hydroxylated hexagonal La2O3(0001) with a surface OH concentration of 10.0 × 10¹⁴ cm⁻², surface O atom (bonded to 3 La, and to C of the adsorbate; 0.3 Å below the adsorbate-free surface's top heavy atom) beside intact adsorbed acetylacetone (enol), at a coverage of 0.83/nm² by PBEsol ΔSCF on r²SCAN+rVV10 geometries (remark: its lab check passed, but had no case like this; one of several forms of this termination; the surface is metastable, as it has a lower form; the substrate's O line converged slowly; at best metastable, as a reacted form is lower; a bond of the surface opens; a little less sure, as it converged slowly) => O 1s core-level shift with respect to the substrate line 1.74 eV